binary-encounter-Bethe (BEB) theory on Hartree-Fock orbitals with an ωB97M-V threshold gives gaseous Ni(CO)4 (name: tetracarbonylnickel) (remark: not checked against measurements; its ionization threshold is unsure; Hartree-Fock's electronic state may differ from DFT's) a total ionization cross section at an incident electron energy of 70 eV of 12.6 Å², a total ionization cross section at an incident electron energy of 100 eV of 13.3 Å², a total ionization cross section at an incident electron energy of 200 eV of 12.2 Å², a total ionization cross section at an incident electron energy of 500 eV of 8.15 Å² and a total ionization cross section at an incident electron energy of 1000 eV of 5.24 Å².

HSE06 hybrid DFT predicts that a vacancy of S beside a vacancy of S in the same plane in free-standing monolayer 1T-HfS2 (remark: depends on the cell's size; not checked against measurements) has a neutral defect formation energy (α-sulfur reference) of 8.27 eV, a formation energy in charge state 0 with the chemical potentials at the Hf-rich limit of 2.95 eV and a formation energy in charge state 0 with the chemical potentials at the S-rich limit of 8.27 eV.